{"formula": "silicon-rich hydrogenated amorphous silicon nitride (SiN:H) with 13% H (modelled as Si52N56H16)", "case": "reaction Si-Si + H2 → Si-H + H-Si of one molecule with one Si-Si bond, at one 2.6 Å bond picked for a low transition state, with the attacked Si bonded to 2 N and 2 Si, and the leaving Si to 1 N and 3 Si at angles of 109°, 112° and 126° to the bond", "xc": "r2SCAN+rVV10", "remark": "not checked against measurements; the glass is a bond-switching model", "E(pre-reaction complex) − E(empty glass) − E(free molecule) [eV]": -0.11}
{"formula": "Si", "case": "gallium–vacancy pair, most stable configuration of each charge state", "xc": "HSE06 hybrid DFT", "formation energy relative to the unstrained crystal at -1.5% hydrostatic volume strain, defect charge 0 [meV]": -91, "formation energy relative to the unstrained crystal at +1.5% hydrostatic volume strain, defect charge 0 [meV]": 60, "E_f(ε) − E_f(0) for charge state q = 0, biaxial strain ε = -2% in the (001) plane, most favorable orientation [meV]": -410, "E_f(ε) − E_f(0) for charge state q = 0, biaxial strain ε = +2% in the (001) plane, most favorable orientation [meV]": -25, "E_form(ε = -1%) − E_form(ε = 0), uniaxial σ ∥ [110], q = 0, lowest-energy orientation [meV]": -139, "E_form(ε = +1%) − E_form(ε = 0), uniaxial σ ∥ [110], q = 0, lowest-energy orientation [meV]": -23}
{"formula": "4H-polytype SiC(112̄0) otherwise covered by H", "case": "reaction H(g) + F* → HF(g) (abstraction by a radical) at a surface Si atom, H bonded to a neighbouring C, A = 1.07 nm² per cell", "xc": "transition-state theory on rev-vdW-DF2//r2SCAN+rVV10", "remark": "r2SCAN+rVV10 missed its lab check on barriers; a barrierless path may exist; a lower path may exist", "log10 r (r in s⁻¹ per free site), from the gas phase at 1 Torr and 1100 °C": 1.7, "log10 r (r in s⁻¹ per free site), from the gas phase at 1 Torr and 1350 °C": 2.4, "log10 r (r in s⁻¹ per free site), from the gas phase at 1 Torr and 1600 °C": 2.9}
{"formula": "wurtzite ZnO doped with Zr (2.08% of cation sites), charge-compensated by cation vacancies (2.08% of cation sites)", "case": "σ = 0, monodomain, single SQS configuration, Zn₄₆ZrO₄₈", "xc": "r2SCAN+rVV10", "remark": "this method missed its lab check", "piezoelectric strain coefficient d33 [pm/V]": 14.9, "piezoelectric strain coefficient d31 [pm/V]": -6.9, "piezoelectric strain coefficient d15 [pm/V]": -13.4, "film piezoelectric modulus d33,f under substrate clamping, along c [pm/V]": 7.30}
{"formula": "amorphous MgSiO3", "case": "reaction Si-O + HBr → Si-Br + H-O of one molecule with one Si-O bond, at one 1.64 Å bond picked for a low transition state, with the attacked Si bonded to 4 O, and the leaving O to 2 Si and 1 Mg at angles of 124° and 130° to the bond", "xc": "r2SCAN on r2SCAN+rVV10 geometries", "remark": "the same calculation in r2SCAN+rVV10 missed its lab check on reaction energies; a learned potential made the glass; other bonds change too; the search is unsure in glasses with a metal", "ΔE_rxn (vs. free molecule + empty glass, negative = favourable) [eV]": 2.21}
{"formula": "aqueous reaction of water with the SiGe model cluster GeH₂(SiH₃)-SiH₃ that breaks the Ge–Si bond", "case": "microsolvated with 1 extra H2O, in neat H2O, adduct-free direct route", "xc": "DLPNO-CCSD(T)/CBS//B3LYP-D4 plus ωB97M-V/SMD solvation", "remark": "this method missed its lab check; ωB97M-V's barriers for Ge and SiGe are far above those from measured etch rates", "Gibbs free energy barrier at 25 °C (largest rise from the reactants or any preceding minimum) [kJ/mol]": 224.3, "log10 of the reaction rate per bond in 1/s from the Eyring equation for pure water at 25 °C": -26.5}
{"formula": "the aqueous oxidation of the Si-Ge bond of SiH2(GeH3)-GeH3 (a cluster model of SiGe) by H2O2", "case": "2 further explicit waters, etchant at 1 mol/L, multistep oxidation", "xc": "ωB97M-V/SMD//B3LYP-D4", "remark": "this method missed its lab check", "ΔE_elec of the reactant complex vs. separated reactants [kJ/mol]": -22.2, "ΔEel(separated reactants → TS1, Si–O formation + 2 H transfers) [kJ/mol]": 70.1, "Eel(adduct intermediate) − Eel(separated reactants) [kJ/mol]": 72.2, "TS2 electronic energy relative to separated reactants (Ge-O forms, Si-Ge breaks, O-O breaks, H transfer) [kJ/mol]": 92.3, "ΔE_elec of the product complex vs. separated reactants [kJ/mol]": -452.1}
{"formula": "the reaction RhCl(PF3)2* → RhCl(PF3)* + PF3* on Rh(111) precovered with 5.1 O per nm²", "case": "1.57 nm² cell", "xc": "rev-vdW-DF2", "remark": "the barrier may be too high, as the path starts above the reactants' lowest state", "rhodium-phosphorus distance in the activated complex (bond being broken) [angstrom]": 3.11, "ν_imag of the transition state (magnitude, slab frozen) [1/cm]": 88, "Bader charge on the adsorbate in the transition state (net) [e]": -0.04, "ZPE difference between transition state and initial state [eV]": -0.02}
{"formula": "2H-MoTe₂", "case": "zinc dopant on a molybdenum site, using elemental reference phases for the atomic chemical potentials", "xc": "rev-vdW-DF2 with HSE06 band edges", "remark": "not converged with the cell's size; not checked against measurements", "defect formation enthalpy with the Fermi energy at midgap [eV]": 2.75, "most stable charge state with the Fermi level at midgap [e]": 0.00}
{"formula": "substitutional N on an O site near the amorphous HfO₂/amorphous InGa₃Zn₂O₈ interface", "case": "at a depth of 1.9 Å in amorphous HfO₂ from interface 1, with 3 Hf and 1 Zn nearest neighbors", "xc": "HSE06 hybrid DFT", "remark": "one site in one model; one charge is only metastable; includes a wider rearrangement of the stack; this method missed its lab check; includes rebonding", "unrelaxed trap level (0 → +1, initial-state geometry) above the valence band top of amorphous InGa₃Zn₂O₈ [eV]": 0.51, "energy gained by relaxing the defect in charge state +1 from the geometry of charge state 0 [eV]": 2.70, "ΔQ between the relaxed geometries of charge states +1 and 0 [amu^½ Å]": 21.0}
{"formula": "elementary step (CH₃)₂NNH₂* → CH₃N(CH₂)NH₂* + H* on the Ir(111) surface precovered by 2.5 Me-amd nm⁻²", "case": "1.61 nm² cell, Me-amd: N,N'-dimethylacetamidinate", "xc": "RPBE//rev-vdW-DF2", "remark": "the clean surface's cell may differ in width", "transition-state energy relative to that on the clean surface, both referenced to the gas phase [eV]": 1.43}
{"formula": "bare monoclinic HfO2(-111)", "case": "N atom (in C2H6N; bonded to 2 C, and to Hf of the surface) of the adsorbed product of the step Zr(NMe2)4 → Zr(NMe2)3* + NMe2*, coverage 0.76 per nm²", "xc": "PBEsol ΔSCF on r2SCAN+rVV10 geometries", "remark": "not checked against measurements; the product may have lower forms", "N 1s BE shift vs. N bonded to 2 C and Zr in TDMAZ vapor [eV]": -0.71}
{"formula": "Zr-O bond breaking by HF(aq) plus H₃O⁺(aq) in ZrO₂ modeled as a Zr(OH)F₂-OZr(OH)₃ cluster", "case": "route starting with metal binding of the new group, in 1 M pre-associated etchant with 3 extra explicit solvent waters", "xc": "ωB97M-V/SMD//B3LYP-D4", "remark": "this method missed its lab check; the change with temperature is unreliable; the metal has fewer neighbors than in many solids, so may react far more easily than its film; the metal may hold too few waters; ωB97M-V's barriers on metals are below measured ones; forms with a further bridge, which can be much lower, were left out", "Gibbs free energy barrier at 80 °C (largest rise from the reactants or any preceding minimum) [kJ/mol]": 55.9, "log10 k (Eyring, per bond, k in s⁻¹, 80 °C, 1 M preassociated etchant)": 4.6}
{"formula": "Ru₂Al₃", "sg": "I4/mmm, tetragonal", "case": "vacancy-assisted gold migration, starting from an Au_Al–V_Al pair, whose minimum-energy arrangement puts Au on the Ru sublattice", "xc": "optB86b-vdW on r2SCAN geometries", "remark": "the same calculation in r2SCAN missed its lab check; an upper bound", "activation energy of diffusion at a fixed vacancy concentration [eV]": 0.74}
{"formula": "monoclinic HfO₂(010) film contacted on both sides by Pt(111)", "case": "added N atom (bonded to 3 Pt at 2.03 to 2.11 Å and 2 Hf at 2.36 to 2.74 Å; 1.2 Å outside the electrode's outer plane) at interstitial N (1.2 Å outside the electrode's outer plane) in a stack", "xc": "LAK ΔSCF on r2SCAN geometries", "remark": "atoms' shifts narrowly missed their lab check; one small model of the interface; the oxide's binding energies are probably too high", "N 1s CEBE (zero at EF, scale calibrated to one measured line) [eV]": 397.18}
{"formula": "interstitial F in amorphous In-Zn oxide (In:Zn = 2:1)", "case": "at a site where it rests at charge -1 as a fluoride ion, with F bonded to Zn at 2.07 Å, Zn at 2.08 Å, Zn at 2.24 Å, Fermi level at the conduction band minimum, against ½F2", "xc": "HISS", "remark": "a learned potential made the glass; not checked against measurements; one site in one model", "defect formation energy, q = -1 [eV]": -3.16}